Crystal & Method & Shortest bond from adsorbate W to surface Si [Å] & Shortest bond from adsorbate W to surface W [Å] & Shortest bond from adsorbate N to surface Si [Å] & Longest C-C bond length within the adsorbate [Å] & Longest W-N bond length within the adsorbate [Å] & Longest C-N bond length within the adsorbate [Å] \\
\hline
W((CH3)3CN)2(N(CH3)2) adsorbed on Si-terminated tetragonal WSi2(112) & rev-vdW-DF2 & 2.58 & 3.37 & 1.77 & 1.54 & 2.27 & 1.50 \\